Sc2TiGe (Cmcm, no. 63) by DFT-PBEsol (remark: doubtful: it relaxed to a cell whose proportions differ from the given one's by over 8%) -> longitudinal speed of sound in a polycrystal 5.295 km/s, transverse speed of sound in a polycrystal 2.614 km/s, elastic Debye temperature 331.7 K
V2FeIr3 (Cmmm, no. 65) by DFT-PBEsol -> longitudinal speed of sound in a polycrystal 5.658 km/s, transverse speed of sound in a polycrystal 3.222 km/s, elastic Debye temperature 453.3 K
Ca2Co3Cd (R-3m, no. 166) by r²SCAN+rVV10 -> longitudinal speed of sound in a polycrystal 4.465 km/s, transverse speed of sound in a polycrystal 2.357 km/s, elastic Debye temperature 301.0 K
TiPtPb (F-43m) by hybrid DFT (HSE06) -> longitudinal speed of sound in a polycrystal 4.165 km/s, transverse speed of sound in a polycrystal 2.051 km/s, elastic Debye temperature 250.6 K
cubic Laves phase HfCo2 by PET-OMat-S (machine-learned potential) -> longitudinal speed of sound in a polycrystal 4.665 km/s, transverse speed of sound in a polycrystal 2.432 km/s, elastic Debye temperature 340.6 K [expt.: Debye temperature 368 K (from elastic constants)]
Sr3SnS (Pm-3m, no. 221) by GAM -> longitudinal speed of sound in a polycrystal 3.832 km/s, transverse speed of sound in a polycrystal 2.302 km/s, elastic Debye temperature 225.8 K
Pt7In (Fm-3m) by MACE-MPA-0 (machine-learned potential) -> longitudinal speed of sound in a polycrystal 3.920 km/s, transverse speed of sound in a polycrystal 1.669 km/s, elastic Debye temperature 222.5 K
lithium aluminum diselenide (LiAlSe2) (Aem2, no. 39) by DFT-PBEsol -> longitudinal speed of sound in a polycrystal 4.122 km/s, transverse speed of sound in a polycrystal 2.143 km/s, elastic Debye temperature 250.9 K